compound	case	theory	remark	result
(101) surface of α-cristobalite SiO2 with a single-silanol density of 4.9 nm⁻²	C atom (bonded to 3 H and Al; C-Al 1.99 Å; one of 2 alike) of intact adsorbed AlMe3, 0.61 nm⁻² coverage	HSE06 ΔSCF on r²SCAN+rVV10 geometries	its lab check passed, but had no case like this	binding energy E_b of the carbon 1s level with respect to the vacuum level of the surface without adsorbates (calibrated to one measured line) 288.56 eV
hydroxylated (-111) surface of monoclinic HfO2 with 2.3 terminal and 2.3 bridging OH groups per nm²	C atom (bonded to 3 H and Al) of intact adsorbed AlMe2(OiPr), 0.76 nm⁻² coverage	r²SCAN ΔSCF on r²SCAN+rVV10 geometries	its lab check passed, but had no case like this	binding energy E_b of the carbon 1s level with respect to the vacuum level of the surface without adsorbates (calibrated to one measured line) 287.83 eV
clean (0001) surface of ruthenium	C atom (in CO; bonded to O, and to Ru of the surface) of reacted CoCp(CO)2 (split into C6H5CoO (on Ru) and CO (on Ru)), 0.99 nm⁻² coverage	PBEsol ΔSCF on r²SCAN+rVV10 geometries	its lab check passed, but had no case like this; other products may be lower	E_B(C 1s) (E_F = 0, calibrated to one experimental line) 285.68 eV
hydroxylated alpha-phase Al2O3 (0001) with 15.3 × 10¹⁴ bridging OH groups per cm²	C atom (in C8H10O2Ru; bonded to O and Ru; one of 2 alike) of the adsorbed product of the step Ru(dmbd)(CO)3 → Ru(dmbd)(CO)2* + CO (dmbd = 2,3-dimethylbutadiene), 0.73 nm⁻² coverage	PBEsol ΔSCF on r²SCAN+rVV10 geometries	its lab check passed, but had no case like this; the product may have lower forms	binding energy E_b of the carbon 1s level with respect to the vacuum level of the surface without adsorbates (calibrated to one measured line) 291.43 eV
Ir(111), with a quarter layer of O in fcc hollows (2×2)	C atom (bonded to O and 2 C) of intact adsorbed acetone, coverage 0.98 per nm²	RPBE ΔSCF on r²SCAN+rVV10 geometries	-	E_B(C 1s) (E_F = 0, calibrated to one experimental line) 285.83 eV